Simulation summary

Cu2 Gd1 O4 Sc1 (P3̄m1, trigonal); r2SCAN shifted to the HSE06 gap; onset of direct absorption at 1 per μm 3.78 eV; computed onset above band gap 0.09 eV; onset of direct absorption at 10 per μm 3.82 eV; direct absorption at 589 nm 0.00 per μm; efficiency of an ideal solar cell 0.5 μm thick by direct absorption 0.3 %
Ba1 Ni1 O6 Se2 (C2/c, monoclinic); r2SCAN+U; mean spins with what they induce (Ni) 2 μB
Mg2IrAg (P4/mmm); r2SCAN; volume 16.0 Å³ per atom
Cs3 S4 Sb1 (Pnma, orthorhombic); HSE06; computed least direct gap 3.42 eV; computed band gap with spin-orbit coupling 3.42 eV; computed least direct gap with spin-orbit coupling 3.42 eV
Ag1 As1 Sr2 (Amm2, orthorhombic); r2SCAN+rVV10; colour CIELAB (L*) 69; colour CIELAB (a*) 4; colour CIELAB (b*) 6; colour CIELAB (C*) 8
Pt2 Rh1 Sn1 Y3 Zn2 (Amm2, orthorhombic); r2SCAN; elastic constant (C44) 38.6 GPa; elastic constant (C55) 39.9 GPa; elastic constant (C66) 52.5 GPa
Cu5 In1 (C2/m, monoclinic); r2SCAN; mean Bader charge (Cu) -0.07 e; mean Bader charge (In) 0.37 e
As1 Bi1 Br2 Ca4 (P2/m, monoclinic); r2SCAN shifted to the HSE06 gap + spin-orbit coupling; computed onset above band gap 0.20 eV; onset of direct absorption at 10 per μm 2.29 eV; direct absorption at 589 nm 7.3 per μm; efficiency of an ideal solar cell 0.5 μm thick by direct absorption 25.7 %
Tl2UTe2O8 (P-1); r2SCAN shifted to the HSE06 gap; onset of direct absorption at 1 per μm 3.51 eV; computed onset above band gap 0.23 eV; onset of direct absorption at 10 per μm 3.85 eV; direct absorption at 589 nm 0.00 per μm; efficiency of an ideal solar cell 0.5 μm thick by direct absorption 1.4 %
Bi1 Ge1 S4 Tl1 (P2₁/c, monoclinic); r2SCAN+rVV10; electrons per atom (filled shells, Tl 6s) 1.9; band centre from the valence band top (filled shells, Tl 6s) -3.79 eV; electrons per atom (filled shells, Tl 6p) 0.9; electrons per atom (filled shells, Bi 6s) 2.0; band centre from the valence band top (filled shells, Bi 6s) -9.68 eV; electrons per atom (filled shells, Bi 6p) 2.1
In2 La6 Pd1 (P6̄2m, hexagonal); r2SCAN; net magnetic moment 0.14 μB per atom
Ga2 Pt2 Sc1 Zn1 (P3̄m1, trigonal); r2SCAN; mean Bader basin volume (Sc) 10.6 Å³; mean Bader basin volume (Pt) 23.4 Å³; mean Bader basin volume (Zn) 12.3 Å³; mean Bader basin volume (Ga) 13.4 Å³